Computed values

Crystal; Symmetry; System; measured; Functional; Remark; Result
ordered W0.25Mo0.75Ru3; P-6m2, no. 187; neutral missing Ru atom (next to 3 Mo, 8 Ru and 1 W), 48-atom supercell, referenced to the pure elements; -; HSE06 hybrid DFT; doubtful: it includes the strain energy of another functional's geometry; E_form 3.1 eV
Nb4VTl; Amm2, no. 38; -; -; optB88-vdW; -; electronic density of states near the Fermi level (within about 0.4 eV) 0.928 states/eV per atom
BaCo6As4; I4/mmm; -; -; SevenNet-0 (machine-learned potential); -; "c44 38.56 GPa; Poisson's ratio (Voigt–Reuss–Hill average) 0.358; longitudinal acoustic velocity (polycrystalline average) 4.480 km/s; transverse wave speed cT in a polycrystalline solid 2.105 km/s; elastic-constant Debye temperature TD 278.8 K"
Cd2HgSeTe2; Cm; (010) surface, 6.8 Å film; -; DFT-LDA; doubtful: it includes the strain energy of another functional's geometry; surface energy per unit area 0.3 J m⁻²
Ti3Ni4As4; I-42m, no. 121; Sn at the As position (site 2 of 2), 1/12 substitution; -; DFT (PBEsol); -; substitution energy 1.4 eV
MgAu2F8; C2/m, no. 12; freestanding sheet, layer count 2; -; HSE06+D3; -; cleavage energy 0.3 J m⁻²
TiNi3Si4; Pmc2_1, no. 26; neutral missing Si atom (site 4 of 4), 32-atom supercell, referenced to the pure elements; -; r2SCAN meta-GGA; -; E_form 1.7 eV
La2Pt4Ga3Al; P-4m2, no. 115; Ba at the La position, 1/8 substitution; -; DFT (PBEsol); -; substitution energy 1.1 eV
β-silver gallium oxide; -; -; band gap 2.1 eV (β); HSE06 hybrid DFT; -; theoretical minimum direct band gap 1.909 eV
Cd3Ga2HfO8; P1, no. 1; Cu at the Cd position (site 3 of 3), 1/6 substitution; -; r2SCAN meta-GGA; -; substitution energy 1.3 eV
(11-20)-oriented Pb2SnSTe2 surface; P3m1, no. 156; 6.6 Å thick film; -; r2SCAN+rVV10+SOC; -; electron affinity 4.1 eV
Nb6WPt; I4/mmm, no. 139; -; -; HSE06 hybrid DFT; -; theoretical band gap 0.0 eV
Li2Ba2ThS5; C2/m, no. 12; -; -; SevenNet-l3i5 (machine-learned potential); -; lowest zone-center optical phonon frequency (negative if imaginary) 40.48 cm-1
(010)-oriented Hg3S2Se surface; Cmc2_1, no. 36; 3.6 Å thick film; -; PET-MAD-S 1.6 (machine-learned potential); -; surface energy per unit area 0.2 J m⁻²
Ti8Nb; I4/mmm; -; -; PET-OMAD-S (machine-learned potential); doubtful: it relaxed to a cell whose proportions differ from the given one's by over 8%; lowest zone-center optical phonon frequency (negative if imaginary) 69.36 cm-1
(110)-oriented V2Sn surface; I4/mmm, no. 139; 9.1 Å thick film; -; HSE06 hybrid DFT; -; theoretical band gap 0.0 eV
La4RuGa2; P1, no. 1; neutral Ru antisite on the La site (site 4 of 8), 28 atoms/cell; -; DFT (PBEsol); doubtful: a reported test of magnetic order or of stability may not show what is said of it; largest host-atom relaxation distance 1.882 angstrom
TaWN2; P3m1; Se substituting for N (next to 4 W), 6.25% Se; -; DFT (PBEsol); doubtful: the cells may differ in a second way, such as a distortion that only some of them made, so their differences needn't come from the stated change; electronic density of states near the Fermi level (within about 0.4 eV) 0.398 states/eV per atom
(100)-oriented NaCd2InS4 surface; I-42m, no. 121; 15.1 Å thick film; -; HSE06 hybrid DFT; -; "⟨dNN⟩ 2.489 angstrom; film thickness (nucleus to nucleus) 15.07 angstrom; minimum atomic pair distance r_min 2.389 angstrom"
zircon-type scandium vanadate; I4_1/amd, no. 141; Ta at the Sc position, 1/6 substitution; -; HSE06 hybrid DFT; -; substitution energy 2.7 eV
(100)-oriented Fr2AsOF5 surface; I4mm, no. 107; 12.7 Å thick film; -; DFT (PBEsol); doubtful: the cell isn't fully relaxed; electron affinity 2.7 eV
Zr4C3O; Cmmm, no. 65; neutral missing C atom (site 2 of 2), 32 atoms/cell; -; DFT-LDA; -; electronic density of states near the Fermi level (within about 0.4 eV) 0.278 states/eV per atom
(100)-oriented LaAuInGa2 surface; Imm2, no. 44; 6.5 Å thick film; -; N12; -; vacuum work function 3.6 eV
SnGe11; Cm, no. 8; In at the Sn position, 1/4 substitution; -; DFT (PBEsol); -; substitution energy 0.4 eV
(100)-oriented MoCr3Rh4 surface; I4/mmm, no. 139; 3.7 Å thick film; -; r2SCAN meta-GGA; "not the ground state; doubtful"; vacuum work function 4.7 eV
CuBiSeTe; -; sheet; -; DFT-LDA; -; electron affinity 4.9 eV
In5Al2PAs6; Imm2, no. 44; Sn at the In position (site 2 of 5), 1/10 substitution; -; r2SCAN meta-GGA; -; substitution energy 1.4 eV
TaMo7N8; Cm; P substituting for N (site 5 of 6), 1 in 16; -; r2SCAN meta-GGA; -; substitution energy 2.2 eV
(001)-oriented Ti3Rh surface; Cmcm, no. 63; 13.1 Å thick film; -; PET-OMAD-S (machine-learned potential); -; surface energy per unit area 2.0 J m⁻²
(100)-oriented In3Al2P3As2 surface; Imm2, no. 44; 8.2 Å thick film; -; DFT (PBEsol); -; ionization energy 5.1 eV
Fe7Pt6; R-3m, no. 166; -; -; DFT (PBEsol); without LO-TO splitting; ω_max(Γ) 361 cm-1
ordered PdSe0.5Te1.5; P2_1, no. 4; -; -; r2SCAN+rVV10; doubtful: it includes the strain energy of another functional's geometry; E_form -0.3 eV/atom